gadolinium-doped zinc blende Al0.75Sc0.25N, 16.7 at.% on the cation sublattice, fully relaxed Al28Sc12Gd8N48 supercell, one special quasi-random structure by DFT (LDA) (remark: not checked against measurements) -> ΔE relative to wurtzite 112.2 meV per formula unit
Li+Nb co-substituted rocksalt GaN (cation-site fractions: 8.33% Li, 8.33% Nb), fully relaxed Ga40Li4Nb4N48 supercell, one special quasi-random structure by DFT (r2SCAN) (remark: the same calculation in r2SCAN+rVV10 missed its lab check) -> ΔE relative to wurtzite 597.0 meV per formula unit
indium-doped zinc blende Al0.83Sc0.17N, 12.5 at.% on the cation sublattice, fully relaxed Al34Sc8In6N48 supercell, one special quasi-random structure by DFT (r2SCAN) (remark: not checked against measurements) -> ΔE relative to wurtzite 64.4 meV per formula unit
Mg+Hf co-substituted rocksalt Al0.67Sc0.33N (cation-site fractions: 2.08% Mg, 2.08% Hf), fully relaxed Al30Sc16HfMgN48 supercell, one special quasi-random structure by HSE06 on r²SCAN+rVV10 geometries (remark: the same calculation in r2SCAN+rVV10 missed its lab check) -> ΔE relative to wurtzite 99.3 meV per formula unit
layered hexagonal (held flat) Al0.75Sc0.25N with Gd on 4.17% of the cation sites, stress-free, one quasi-random Al34Sc12Gd2N48 cell by DFT (PBEsol) (remark: not checked against measurements) -> ΔE relative to wurtzite 100.7 meV per formula unit
planar-constrained layered hexagonal phase of GaN with 8.33% of the cations replaced by Zn and 8.33% of the anions by O, fully relaxed Ga44Zn4N44O4 supercell, one special quasi-random structure by DFT (r2SCAN) (remark: not checked against measurements) -> ΔE relative to wurtzite 447.0 meV per formula unit
(Mg, O)-codoped zb-Al0.75Sc0.25N (Mg on 2.08% of cation sites, O on 2.08% of anion sites), fully relaxed Al35Sc12MgN47O supercell, one special quasi-random structure by r²SCAN+rVV10 (remark: not checked against measurements) -> ΔE relative to wurtzite 102.9 meV per formula unit
O-doped rock-salt (Fm3̄m) Al0.75Sc0.25N with 6.25% O on the anion sublattice and 2.08% charge-compensating vacancies on the cation sublattice, fully relaxed Al35Sc12N45O3 supercell, one special quasi-random structure by HSE06 on r²SCAN+rVV10 geometries (remark: the same calculation in r2SCAN+rVV10 missed its lab check) -> ΔE relative to wurtzite 162.9 meV per formula unit
indium-doped zinc blende Al0.67Sc0.33N, 8.33 at.% on the cation sublattice, fully relaxed Al28Sc16In4N48 supercell, one special quasi-random structure by DFT (LDA) (remark: not checked against measurements) -> ΔE relative to wurtzite 91.7 meV per formula unit
Mg+Si co-substituted rocksalt AlN (cation-site fractions: 16.7% Mg, 16.7% Si), fully relaxed Al32Mg8Si8N48 supercell, one special quasi-random structure by HSE06 on r²SCAN+rVV10 geometries (remark: the same calculation in r2SCAN+rVV10 missed its lab check) -> ΔE relative to wurtzite 313.5 meV per formula unit
layered hexagonal (held flat) AlN with Ca on 25% of the cation sites and Hf on 25% of the cation sites, stress-free, one quasi-random Al24Ca12Hf12N48 cell by DFT (r2SCAN) (remark: not checked against measurements) -> ΔE relative to wurtzite 112.6 meV per formula unit
layered hexagonal (held flat) AlN with Ca on 4.17% of the cation sites and V on 2.08% of the cation sites, stress-free, one quasi-random Al45Ca2VN48 cell by DFT (r2SCAN) (remark: not checked against measurements) -> ΔE relative to wurtzite 210.9 meV per formula unit
Zn+W co-substituted rocksalt AlN (cation-site fractions: 25% Zn, 8.33% W), fully relaxed Al32Zn12W4N48 supercell, one special quasi-random structure by r²SCAN+rVV10 (remark: this method missed its lab check) -> ΔE relative to wurtzite 293.2 meV per formula unit
Mg-V co-doped h-BN-like AlN (4.17% Mg, 2.08% V of cation sites), constrained to be planar, fully relaxed Al45Mg2VN48 supercell, one special quasi-random structure by DFT (LDA) (remark: not checked against measurements) -> ΔE relative to wurtzite 148.3 meV per formula unit
Gd-doped layered hexagonal GaN (4.17% of cation sites, layers held flat), fully relaxed Ga46Gd2N48 supercell, one special quasi-random structure by DFT (PBEsol) (remark: not checked against measurements) -> ΔE relative to wurtzite 434.6 meV per formula unit
Zn+Hf co-substituted rocksalt AlN (cation-site fractions: 12.5% Zn, 12.5% Hf), fully relaxed Al36Zn6Hf6N48 supercell, one special quasi-random structure by DFT (LDA) (remark: the same calculation in r2SCAN+rVV10 missed its lab check) -> ΔE relative to wurtzite 168.9 meV per formula unit
rock-salt Al0.75Sc0.25N doped with 8.33 at.% In (cation basis), fully relaxed Al32Sc12In4N48 supercell, one special quasi-random structure by DFT (LDA) (remark: the same calculation in r2SCAN+rVV10 missed its lab check) -> ΔE relative to wurtzite 122.6 meV per formula unit
layered hexagonal AlN (constrained planar) with 16.7% of the cations replaced by B in complete columns along the c axis, supercell of Al40B8N48, σij = 0 for all components by DFT (r2SCAN) (remark: not checked against measurements) -> ΔE relative to wurtzite 397.3 meV per formula unit
scandium-doped zinc blende GaN, 58.3 at.% on the cation sublattice, fully relaxed Sc28Ga20N48 supercell, one special quasi-random structure by r²SCAN+rVV10 (remark: not checked against measurements) -> ΔE relative to wurtzite 125.6 meV per formula unit
Mg-Zr codoped zincblende AlN with 16.7% and 16.7% of the cations replaced, respectively, fully relaxed Al32Mg8Zr8N48 supercell, one special quasi-random structure by r²SCAN+rVV10 (remark: not checked against measurements) -> ΔE relative to wurtzite 63.1 meV per formula unit
Mg-Hf codoped zincblende GaN with 25% and 25% of the cations replaced, respectively, fully relaxed Ga24Mg12Hf12N48 supercell, one special quasi-random structure by r²SCAN+rVV10 (remark: not checked against measurements) -> ΔE relative to wurtzite 57.5 meV per formula unit
indium-doped zinc blende GaN, 50 at.% on the cation sublattice, fully relaxed Ga24In24N48 supercell, one special quasi-random structure by r²SCAN+rVV10 (remark: not checked against measurements) -> ΔE relative to wurtzite 14.5 meV per formula unit
Ca-Zr codoped zincblende AlN with 16.7% and 16.7% of the cations replaced, respectively, fully relaxed Al32Ca8Zr8N48 supercell, one special quasi-random structure by HSE06 on r²SCAN+rVV10 geometries (remark: not checked against measurements) -> ΔE relative to wurtzite 78.2 meV per formula unit
La-doped layered hexagonal Ga0.75Sc0.25N (12.5% of cation sites, layers held flat), fully relaxed Ga30Sc12La6N48 supercell, one special quasi-random structure by DFT (PBEsol) (remark: not checked against measurements) -> ΔE relative to wurtzite 204.7 meV per formula unit